Computed values

According to DFT-r2SCAN, a-As23Te77 has a dielectric constant κ (static) of 25.244. At the DFT-r2SCAN level, tetragonal scandium iridium silicide (ScIrSi3) (space group I4mm) shows an iridium electric field gradient (V_zz) of -8.73 ×10²¹ V/m² and an EFG asymmetry (Ir) of 0.00. According to DFT-r2SCAN, Ca2IrSn2 (space group C2/m) has an iridium electric field gradient (V_zz) of 16.1 ×10²¹ V/m², an EFG asymmetry (Ir) of 0.37, an absolute value of the nuclear quadrupole coupling constant of iridium of 317 MHz and a highest nuclear quadrupole resonance frequency of iridium of 162 MHz. At the DFT-HSE06 level, trigonal BiGeTeO6 (space group P-31c) shows a largest unsigned sphere-projected magnetic moment among tellurium sites of 0.14 μB and a largest unsigned sphere-projected magnetic moment among oxygen sites of 0.11 μB. According to r2SCAN + SOC, cubic MgCoIrGa intermetallic (space group F-43m) has a Co orbital magnetic moment (spin quantization axis along [1 −1 1]) of 0.027 μB, an Ir orbital magnetic moment (spin quantization axis along [1 −1 1]) of 0.016 μB, a Co orbital magnetic moment (spin quantization axis along [110]) of 0.023 μB and an Ir orbital magnetic moment (spin quantization axis along [110]) of -0.002 μB. At the r2SCAN+rVV10 level, recoil-free γ-ray resonance absorption by gold-197 in rhombohedral gold bismuth antimonide (Au2BiSb) (space group R-3m) shows an electric quadrupole splitting at the gold nucleus of 0.10 mm/s, a gold electric field gradient (V_zz) of 0.90 ×10²¹ V/m² and an EFG asymmetry (Au) of 0.00. According to r2SCAN+rVV10, recoil-free γ-ray resonance absorption by gold-197 in tetragonal iron gold bromide (FeAuBr4) (space group P-42c) has an electric quadrupole splitting at the gold nucleus of -0.18 mm/s, a gold electric field gradient (V_zz) of -1.73 ×10²¹ V/m² and an EFG asymmetry (Au) of 0.00. According to r2SCAN+rVV10, Cu3NbSe4(110) grown on SiC2N4(110) has a work of separation per unit area of 0.42 J/m² and a shortest interfacial contact distance of 1.94 angstrom. According to DFT-HSE06, rhombohedral rubidium silver chloride (Rb6AgCl8) (space group R-3) has a theoretical band-gap energy of 0.89 eV. According to r2SCAN with HSE06 band edges, a Ta dopant on a W site in monoclinic rubidium tungsten oxide (Rb2WO4) (space group C2/m) (defect formation energy minimized over growth conditions) (remark: further charges may be stable) has an energy of defect formation with the Fermi level at the gap centre of 0.85 eV. At the DFT-r2SCAN level, Ca2IrPd3Sb4 (space group P-4m2) shows an iridium electric field gradient (V_zz) of -8.37 ×10²¹ V/m² and an EFG asymmetry (Ir) of 0.00. According to DFT-HSE06, an Al interstitial in chalcopyrite GaAlP2 has an E(1+/3+) - E_VBM of 0.75 eV and an E_CBM - E(1+/3+) of 1.53 eV. At the r2SCAN + SOC level, LaYCu2O2Te2 (space group P4mm) shows an intrinsic charge-carrier density (n_i, 600 K) of 2.7e+14 cm⁻³. At the DFT-r2SCAN level, tetragonal Ag6GeO4(SO4) (space group I41/amd) (for T = 300 K) shows a cutoff frequency for 90% of the phonon heat transport in 100 nm grains of 183 cm⁻¹. At the r2SCAN+rVV10 with HSE06 band edges level, a film of ZnGeAs2(100) on ZnSnAs2(100), coincidence cell 3 (remark: not checked against measurements) shows an E_v(ZnGeAs2) - E_v(ZnSnAs2) of -0.01 eV and an E_c(ZnGeAs2) - E_c(ZnSnAs2) of 0.36 eV. At the r2SCAN+rVV10 level, SiC2N4(111) grown on Te4O9(0001) shows a work of separation per unit area of 0.63 J/m².